Simulation summary

Ge(001) covered by K | r²SCAN | interfacial energy: -0.107 J/m^2